First-principles data

crystal  system  method  remark  result
non-crystalline SiO₂ with 4.1 surface OH groups per square nanometer  reaction [C8H17O3P]H* + HfCl4 → [C8H17O3P]HfCl3* + HCl at a full inhibitor layer of octylphosphonic acid (bound by OctPO3H2 + OH* → PC8H18O3* + H2O; 4.1 per nm²), 1.45 nm² cell, gas at 10 Pa  transition-state theory on HSE06-D3(BJ)//r2SCAN+rVV10  not checked against measurements; a higher saddle may lie on the way; from a constrained structure, not a true saddle; one patch of a glass that a learned potential made; the slab has a lower form; the top may be a constrained point on the way into the layer; with estimated vibrations  Arrhenius activation energy for reaction from the adsorbed state (250 °C) 0.59 eV; log10 of the surface reaction rate constant relative to the adsorbed state, k in s⁻¹, T = 250 °C 6.4; base-10 logarithm of the reactive sticking coefficient, 250 °C -5.6
clean W(110) surface  reaction HfCl4 → HfCl3* + Cl* at a full inhibitor layer of (3-aminopropyl)triethoxysilane (bound by APTES → SiC7H18NO2* + C2H5O*; 1.3 per nm²), 1.48 nm² cell, gas at 10 Pa  transition-state theory on r2SCAN+rVV10  not checked against measurements; from a constrained structure, not a true saddle; the inhibitors move aside, over an unknown barrier; the reference layer relaxed to a lower form; the top may be a constrained point on the way into the layer; with estimated vibrations  Arrhenius activation energy for reaction from the adsorbed state (250 °C) 0.35 eV; log10 of the frequency factor for reaction of the adsorbed molecule in s⁻¹ at 250 °C 11.6; log10 of the surface reaction rate constant relative to the adsorbed state, k in s⁻¹, T = 250 °C 8.2; log10 of the rate constant of the reverse reaction in s⁻¹ at 250 °C -1.4; log10 of the site-normalised forward rate (s⁻¹) at 250 °C, reverse step neglected -0.4
OH-terminated wz-CoO(0001), 5.7 bridge-bonded OH per nm², a model for cobalt's native oxide  reaction C4H9S* + H2O → BuSH + OH* at a full inhibitor layer of butanethiol (bound by BuSH + OH* → C4H9S* + H2O; 5.7 per nm²), 1.40 nm² cell, gas at 10 Pa  transition-state theory on rev-vdW-DF2//r2SCAN+rVV10  r2SCAN+rVV10 missed its lab check on layers' densities and losses; includes a rearrangement of the surface; may be too slow, as its settled product isn't used; this method nearly closes the oxide's gap  Arrhenius activation energy for reaction from the adsorbed state (250 °C) 0.16 eV; log10 of the surface reaction rate constant relative to the adsorbed state, k in s⁻¹, T = 250 °C 11.4
amorphous Si3N4 with 4.3 NH2 and 4.3 NH per nm²  reaction N-H* + HfCp(NMe2)3 → N-Hf(C5H5)(NMe2)2* + HNMe2 (HfCp(NMe2)3 = (cyclopentadienyl)tris(dimethylamido)hafnium), 1.16 nm² cell, gas at 10 Pa  transition-state theory on ωB97M-V//r2SCAN+rVV10  r2SCAN+rVV10 missed its lab check on sticking probabilities; a lower, reacted state exists; its edge-sharing tetrahedra may be unusually reactive; one patch of a glass that a learned potential made; the slab has a lower form  Arrhenius activation energy for reaction from the adsorbed state (250 °C) 0.58 eV; log10 of the surface reaction rate constant relative to the adsorbed state, k in s⁻¹, T = 250 °C 5.5; log10 of the rate constant of the reverse reaction in s⁻¹ at 250 °C 8.2; base-10 logarithm of the reactive sticking coefficient, 250 °C -3.1
bare TiN(100)  reaction [C5H7O2]* + Zr(NMe2)4 → NMe2* + [C5H7O2]Zr(NMe2)3* (Zr(NMe2)4 = tetrakis(dimethylamido)zirconium) at a full inhibitor layer of acetylacetone (enol) (bound by Hacac → C5H7O2* + ½ H2; 3.4 per nm²), less one molecule per cell,, 1.78 nm² cell, gas at 10 Pa  transition-state theory on rev-vdW-DF2//r2SCAN+rVV10  not checked against measurements; from a constrained structure, not a true saddle; the top may be a constrained point on the way into the layer; with estimated vibrations  Arrhenius activation energy for reaction from the adsorbed state (250 °C) 1.66 eV; log10 of the surface reaction rate constant relative to the adsorbed state, k in s⁻¹, T = 250 °C -8.5; log10 of the site-normalised forward rate (s⁻¹) at 250 °C, reverse step neglected -19.8
non-crystalline HfO₂ with 6.7 surface OH groups per square nanometer  reaction O-[C2H6ClSi]* + Hf(NMe2)4 → O-Hf(NMe2)3* + [C2H6ClSi]NMe2 (Hf(NMe2)4 = tetrakis(dimethylamido)hafnium) at a full inhibitor layer of dichlorodimethylsilane (bound by SiMe2Cl2 + H* → SiC2H6Cl* + HCl; 3.3 per nm²), 1.19 nm² cell, gas at 10 Pa  transition-state theory on rev-vdW-DF2//r2SCAN+rVV10  not checked against measurements; a higher saddle may lie on the way; an unconfirmed saddle; one patch of a glass that a learned potential made; with estimated vibrations  Arrhenius activation energy for reaction from the adsorbed state (250 °C) 1.51 eV; log10 of the surface reaction rate constant relative to the adsorbed state, k in s⁻¹, T = 250 °C -3.9; base-10 logarithm of the reactive sticking coefficient, 250 °C -19.9
clean Co(0001) surface  reaction C4H10O3P* + H2O → BuPO3H2 + OH* at a full inhibitor layer of butylphosphonic acid (bound by BuPO3H2 → PC4H10O3* + ½ H2; 5.4 per nm²), 1.47 nm² cell, gas at 10 Pa  transition-state theory on optB88-vdW//r2SCAN+rVV10  r2SCAN+rVV10 missed its lab check on layers' densities and losses; a lower path may exist; a structure isn't fully relaxed  Arrhenius activation energy for reaction from the adsorbed state (250 °C) 0.87 eV; log10 of the surface reaction rate constant relative to the adsorbed state, k in s⁻¹, T = 250 °C 4.7; log10 of the rate constant of the reverse reaction in s⁻¹ at 250 °C 9.1; base-10 logarithm of the reactive sticking coefficient, 250 °C -13.3
Ru(0001) slab carrying a complete H adlayer in the fcc hollows  reaction Ru(tmm)(CO)3 → Ru(tmm)(CO)2* + CO* (Ru(tmm)(CO)3 = tricarbonyl(trimethylenemethane)ruthenium), 1.01 nm² cell, gas at 10 Pa  transition-state theory on rev-vdW-DF2//r2SCAN+rVV10  this method missed its lab check on sticking probabilities; another reaction may be faster  Arrhenius activation energy for reaction from the adsorbed state (250 °C) 1.37 eV; log10 of the surface reaction rate constant relative to the adsorbed state, k in s⁻¹, T = 250 °C -1.2; log10 of the rate constant of the reverse reaction in s⁻¹ at 250 °C 2.7; log10 of the site-normalised forward rate (s⁻¹) at 250 °C, reverse step neglected -10.9
amorphous WO3 with 4.1 OH per nm² (a model of tungsten's native oxide), carrying the product of O-H* + Ru(dmbd)(CO)3 → O-Ru(CO)3(dmbd·H)*  reaction Ru(CO)3(dmbd·H)* + H2 → Ru(CO)2(dmbd·H)(H2)* + CO, 1.46 nm² cell, gas at 10 Pa  transition-state theory on rev-vdW-DF2//r2SCAN+rVV10  not checked against measurements; one patch of a glass that a learned potential made; the ligand could probably leave far faster unaided; the saddle may be that of another motion; with estimated vibrations  Arrhenius activation energy for reaction from the adsorbed state (250 °C) 1.39 eV; log10 of the surface reaction rate constant relative to the adsorbed state, k in s⁻¹, T = 250 °C 1.1; log10 of the rate constant of the reverse reaction in s⁻¹ at 250 °C 9.8; base-10 logarithm of the reactive sticking coefficient, 250 °C -11.7
OH/H-terminated Si(100)-(2×1) (one of each per dimer, all OH on the same side of the dimer row)  reaction O-H* + Ru(dmbd)(CO)3 → O-Ru(CO)3(dmbd·H)* (Ru(dmbd)(CO)3 = tricarbonyl(2,3-dimethylbutadiene)ruthenium), 1.18 nm² cell, gas at 10 Pa  transition-state theory on ωB97M-V//r2SCAN+rVV10  r2SCAN+rVV10 missed its lab check on sticking probabilities; the saddle may be that of another motion  Arrhenius activation energy for reaction from the adsorbed state (250 °C) 1.51 eV; log10 of the surface reaction rate constant relative to the adsorbed state, k in s⁻¹, T = 250 °C -2.0; log10 of the rate constant of the reverse reaction in s⁻¹ at 250 °C 1.2; log10 of the site-normalised forward rate (s⁻¹) at 250 °C, reverse step neglected -10.1
amorphous RuO₂ film on Ru(0001) bearing 3.8 OH/nm² (model of the native oxide on Ru)  reaction Ru(EtCp)2 → C14H17Ru* + H* (by C-H scission; Ru(EtCp)2 = bis(ethylcyclopentadienyl)ruthenium) at a full inhibitor layer of acetylacetone (enol) (bound by Hacac + OH* → C5H7O2* + H2O; 2.5 per nm²), less one molecule per cell,, 1.57 nm² cell, gas at 10 Pa  transition-state theory on rev-vdW-DF2//r2SCAN+rVV10  not checked against measurements; its electronic state is in doubt; one patch of a glass that a learned potential made; with estimated vibrations  Arrhenius activation energy for reaction from the adsorbed state (250 °C) 2.08 eV; log10 of the surface reaction rate constant relative to the adsorbed state, k in s⁻¹, T = 250 °C -6.5; log10 of the rate constant of the reverse reaction in s⁻¹ at 250 °C 3.2; log10 of the site-normalised forward rate (s⁻¹) at 250 °C, reverse step neglected -11.0
amorphous Al₂O₃ with a surface F density of 7.2 nm⁻²  reaction Hf(NEtMe)4 → Hf(NEtMe)3* + NEtMe* (Hf(NEtMe)4 = tetrakis(ethylmethylamido)hafnium), 2.22 nm² cell, gas at 10 Pa  transition-state theory on r2SCAN+rVV10  this method missed its lab check on sticking probabilities; includes a rearrangement of the surface; one patch of a glass that a learned potential made; the slab has a lower form  Arrhenius activation energy for reaction from the adsorbed state (250 °C) 0.88 eV; log10 of the frequency factor for reaction of the adsorbed molecule in s⁻¹ at 250 °C 12.7; log10 of the surface reaction rate constant relative to the adsorbed state, k in s⁻¹, T = 250 °C 4.2
H/Si₀.₅Ge₀.₅(100)-(2×1) (two H per dimer, one on each atom)  reaction Ge-H* + MoOCl4 → Ge-MoOCl3* + HCl, 1.22 nm² cell, gas at 10 Pa  transition-state theory on r2SCAN+rVV10  this method missed its lab check on sticking probabilities; an electron probably moves on adsorption; one random arrangement of the alloy; with estimated vibrations  Arrhenius activation energy for reaction from the adsorbed state (250 °C) 0.89 eV; log10 of the frequency factor for reaction of the adsorbed molecule in s⁻¹ at 250 °C 13.1; log10 of the surface reaction rate constant relative to the adsorbed state, k in s⁻¹, T = 250 °C 4.5
hydroxylated ZrO₂(1̄11) in the monoclinic phase, with 4.5 bridging OH/nm²  reaction O-H* + MoCl5 → O-MoCl4* + HCl at a full inhibitor layer of ethanol (bound by EtOH + OH* → C2H5O* + H2O; 4.5 per nm²), less one molecule per cell,, 1.33 nm² cell, gas at 10 Pa  transition-state theory on optB88-vdW//r2SCAN+rVV10  not checked against measurements; with estimated vibrations  Arrhenius activation energy for reaction from the adsorbed state (400 °C) 0.21 eV; log10 of the surface reaction rate constant relative to the adsorbed state, k in s⁻¹, T = 400 °C 12.1; log10 of the rate constant of the reverse reaction in s⁻¹ at 400 °C 8.1; base-10 logarithm of the reactive sticking coefficient, 400 °C 0.0
OH-terminated a-MoO₃ (4.1 OH/nm²) as a model for molybdenum native oxide  reaction O-H* + MoCl5 → O-MoCl4* + HCl at a full inhibitor layer of bis(dimethylamino)dimethylsilane (bound by SiMe2(NMe2)2 + H* → SiC4H12N* + C2H7N; 2.0 per nm²), less one molecule per cell,, 1.46 nm² cell, gas at 10 Pa  transition-state theory on rev-vdW-DF2//r2SCAN+rVV10  not checked against measurements; from a constrained structure, not a true saddle; one patch of a glass that a learned potential made; the reference layer relaxed to a lower form; the top may be a constrained point on the way into the layer; with estimated vibrations  Arrhenius activation energy for reaction from the adsorbed state (400 °C) 0.47 eV; log10 of the surface reaction rate constant relative to the adsorbed state, k in s⁻¹, T = 400 °C 9.7; log10 of the rate constant of the reverse reaction in s⁻¹ at 400 °C 11.7; base-10 logarithm of the reactive sticking coefficient, 400 °C 0.0
hydroxylated w-ZnO(0001) with 5.6 bridging OH nm⁻²  reaction Mo(CO)6 → MoC6O6* (in which the surface's O-H bond parts), 1.08 nm² cell, gas at 10 Pa  transition-state theory on r2SCAN+rVV10  this method missed its lab check on sticking probabilities; the polar slab has an unscreened field  Arrhenius activation energy for reaction from the adsorbed state (250 °C) 0.27 eV; log10 of the frequency factor for reaction of the adsorbed molecule in s⁻¹ at 250 °C 12.0; log10 of the surface reaction rate constant relative to the adsorbed state, k in s⁻¹, T = 250 °C 9.4; log10 of the rate constant of the reverse reaction in s⁻¹ at 250 °C 3.1; log10 of the site-normalised forward rate (s⁻¹) at 250 °C, reverse step neglected 1.2
hydroxylated rutile SnO₂(110) carrying 4.7 terminal OH per nm² and 4.7 bridging OH per nm²  reaction Ru(tmm)(CO)3 → Ru(tmm)(CO)2* + CO (Ru(tmm)(CO)3 = tricarbonyl(trimethylenemethane)ruthenium), 1.29 nm² cell, gas at 10 Pa  transition-state theory on r2SCAN+rVV10  this method missed its lab check on sticking probabilities; sensitive to the slab's thickness; with estimated vibrations  Arrhenius activation energy for reaction from the adsorbed state (250 °C) 1.64 eV; log10 of the frequency factor for reaction of the adsorbed molecule in s⁻¹ at 250 °C 13.2; log10 of the surface reaction rate constant relative to the adsorbed state, k in s⁻¹, T = 250 °C -2.5; log10 of the rate constant of the reverse reaction in s⁻¹ at 250 °C 8.0; base-10 logarithm of the reactive sticking coefficient, 250 °C -15.1
clean Cu(100) surface  reaction Ru(EtCp)2 → C14H17Ru* + H* (by C-H scission; Ru(EtCp)2 = bis(ethylcyclopentadienyl)ruthenium) at a full inhibitor layer of aniline (bound by aniline → C6H6N* + ½ H2; 3.9 per nm²), less one molecule per cell,, 1.01 nm² cell, gas at 10 Pa  transition-state theory on optB88-vdW//r2SCAN+rVV10  not checked against measurements; crowded by its periodic images; the inhibitors move aside, over an unknown barrier; with estimated vibrations  Arrhenius activation energy for reaction from the adsorbed state (250 °C) 1.29 eV; log10 of the surface reaction rate constant relative to the adsorbed state, k in s⁻¹, T = 250 °C 1.3
clean Pt(111) surface  reaction Hf(NMe2)4 → C8H23HfN4* + H* (by C-H scission; Hf(NMe2)4 = tetrakis(dimethylamido)hafnium) at a full inhibitor layer of butanal (bound by butanal → C4H7O* + ½ H2; 5.4 per nm²), less one molecule per cell,, 1.67 nm² cell, gas at 10 Pa  transition-state theory on rev-vdW-DF2//r2SCAN+rVV10  not checked against measurements; the reference layer relaxed to a lower form; with estimated vibrations  Arrhenius activation energy for reaction from the adsorbed state (250 °C) 0.87 eV; log10 of the surface reaction rate constant relative to the adsorbed state, k in s⁻¹, T = 250 °C 0.8; base-10 logarithm of the reactive sticking coefficient, 250 °C -14.2
clean NiSi(010) facet (space group No. 62 in the Pnma setting, shortest lattice vector b)  reaction Ru(dmbd)(CO)3 → C9H9O3Ru* + H* (by C-H scission; Ru(dmbd)(CO)3 = tricarbonyl(2,3-dimethylbutadiene)ruthenium), 1.13 nm² cell, gas at 10 Pa  transition-state theory on rev-vdW-DF2//r2SCAN+rVV10  this method missed its lab check on sticking probabilities; a lower path may exist; a lower, reacted state exists; includes a rearrangement of the surface; the slab has a lower form  Arrhenius activation energy for reaction from the adsorbed state (250 °C) 1.16 eV; log10 of the surface reaction rate constant relative to the adsorbed state, k in s⁻¹, T = 250 °C 3.3
bare Mo(110)  reaction C6H5* + H2 → C6H6 + H* at a full inhibitor layer of C6H6 (bound by C6H6 → C6H5* + ½ H2; 2.6 per nm²), 1.54 nm² cell, gas at 10 Pa  transition-state theory on rev-vdW-DF2//r2SCAN+rVV10  r2SCAN+rVV10 missed its lab check on layers' densities and losses; a lower path may exist  Arrhenius activation energy for reaction from the adsorbed state (250 °C) 0.53 eV; log10 of the surface reaction rate constant relative to the adsorbed state, k in s⁻¹, T = 250 °C 6.3; log10 of the rate constant of the reverse reaction in s⁻¹ at 250 °C 0.6; base-10 logarithm of the reactive sticking coefficient, 250 °C -9.9